First-principles data

Compound	System	Functional	Remark	Result
H-terminated Si(100)-(2×1) (one H per dimer atom)	etch step (*Si)2(*SiH)Si(OH) + H2O(g) + NH3(g) → (*Si)(*SiH)Si(OH)2 + *SiH + NH3(g) (H2O breaking the Si-Si back bond, with NH3 as the proton's relay), computational cell spanning 1.18 nm² in the surface plane	RPBE//r2SCAN+rVV10	not checked against measurements	co-adsorption energy of both molecules before reaction (negative if bound) -0.28 eV; reaction energy (from the separated reactants to the separated products) 0.16 eV; reaction energy (from the separated reactants to the adsorbed products, before desorption) 0.06 eV; desorption energy of the gaseous product 0.10 eV
molecular H$_2$ interstitial defect in amorphous GaZnO (Ga/Zn = 2/1)	mean over sites next to voids	HSE06 + transition-state theory with r2SCAN prefactors	a learned potential made the glass; not checked against measurements	log10 of the lowest-barrier hop's rate per second (charge 0, from H2 to one H on metal and a hydroxyl, at 100 °C) 2.1; log10 of the lowest-barrier hop's rate per second (charge 0, from H2 to one H on metal and a hydroxyl, at 250 °C) 4.9; log10 of the lowest-barrier hop's rate per second (charge 0, from H2 to one H on metal and a hydroxyl, at 400 °C) 6.3
reaction IrCp(CO)2* → Ir(CO)2* + (Cp)* on Ir(111)	-	optB88-vdW//rev-vdW-DF2	the same calculation in rev-vdW-DF2 missed its lab check	activation barrier from the adsorbed reactant 0.43 eV; energy of the transition state relative to the gas-phase reactant -3.02 eV
isolated system of one neutral vanadium atom and one neutral copper atom	lowest-energy electronic state found	scalar-relativistic r2SCAN	-	highest occupied orbital energy (0.2 Å apart) -4.41 eV; highest occupied orbital energy (0.25 Å apart) -5.52 eV; highest occupied orbital energy (0.3 Å apart) -5.13 eV; highest occupied orbital energy (0.35 Å apart) -5.47 eV; highest occupied orbital energy (0.4 Å apart) -5.56 eV; highest occupied orbital energy (0.45 Å apart) -5.34 eV
wurtzite Al$_{0.67}$Sc$_{0.33}$N with 8.33% B on the cation sublattice	Al$_{28}$Sc$_{16}$B$_4$N$_{48}$ SQS (one configuration), (0001) film strained biaxially by 0%, homogeneous +P to -P or reverse switching through the layered hexagonal structure	r2SCAN+rVV10	-	spontaneous polarization (half the charge switched along c) 98.1 μC/cm²; mean travel of the anions relative to the cations 0.905 Å; effective charge of an anion over its travel -3.04 e
gaseous SeH(vinyl)⁺	doublet, cation of: hydrido(vinyl)selenium	ωB97X-D3(BJ)	-	zero-point energy 1.372 eV; lowest harmonic wavenumber 314 cm-1; highest harmonic wavenumber 3272 cm-1
tetragonal (P42/nmc) phase of Hf$_{0.5}$Zr$_{0.5}$O$_2$ doped with Zn on 3.12% of cation sites, with 1.56% of the O sites vacant for charge compensation	epitaxial constraint: polar phase (001), biaxial strain +2%, orientation of lowest energy for this phase, 1 SQS, Zr$_{16}$Hf$_{15}$ZnO$_{63}$	r2SCAN+rVV10	not checked against measurements; the tetragonal cell is distorted, and is tetragonal only on average	shortest edge of the pseudocubic cell 5.029 Å; middle edge of the pseudocubic cell 5.139 Å; longest edge of the pseudocubic cell 5.348 Å
dissociative ionization of gaseous RuF(CO)$_3$ into Ru(CO)$_3$ + F⁺ + 2 e⁻ by electron impact	-	B2GP-PLYP-D3(BJ)//ωB97X-D3(BJ)	not checked against measurements	thermochemical threshold energy at 0 K 21.30 eV
the reaction Ru(chd)(CO)3* + O* → Ru(CO)3* + cyclo[CH(O)CH2CH2CHCHCH]* on Ru(10-15)	chd: 1,3-cyclohexadiene	RPBE//rev-vdW-DF2	the barrier may be far too high, as the path may not begin at the reactant's lowest pose; only an estimate, as no saddle converged	activation barrier from the separately adsorbed reactants 2.71 eV
slab model of the orthorhombic Pca21 HfO$_2$ (010) surface (free-standing, 4 cation layers)	c as the polar axis, 2 O removed from each side per 26 Å² cell, 2 F added for every O removed	HSE06 on r2SCAN+rVV10 geometries	this method missed its lab check; it may have no barrier to the lower form; only metastable; the k-mesh can miss a band edge	ionisation energy (from the bulk band edge, face with the higher vacuum level) 11.03 eV; ionisation energy (from the bulk band edge, face with the lower vacuum level) 8.57 eV
x = 1.75 composition of a-SiOₓ modeled by Si$_{40}$O$_{70}$	reaction Si-O + NH3 → Si-NH2 + H-O of one molecule with one Si-O bond, attack on Si bonded to 4 O, cleaving one 1.63 Å bond to O that bridges 2 Si at 139°, site chosen for low product energy	transition-state theory on r2SCAN+rVV10	not checked against measurements; the glass is a bond-switching model; no tunnelling or back reaction	log10 of the prefactor in s⁻¹ (including the zero-point term, 900 °C) 10.9
bare W(110)	reaction Zr(NMe2)4 → C8H23N4Zr* + H* (by C-H scission; Zr(NMe2)4 = tetrakis(dimethylamido)zirconium) at a full inhibitor layer of butanethiol (bound by BuSH → C4H9* + S* + ½ H2; 2.7 per nm²), 1.48 nm² cell, gas at 10 Pa	transition-state theory on optB88-vdW//r2SCAN+rVV10	not checked against measurements; with estimated vibrations	Arrhenius activation energy of the reaction from the adsorbed state (250 °C) 0.34 eV; log10 of the rate constant of the reaction from the adsorbed state in s⁻¹ (250 °C) 4.7; log10 of the reverse rate constant in s⁻¹ (250 °C) 8.0; log10 of the reaction probability per collision (250 °C) -6.0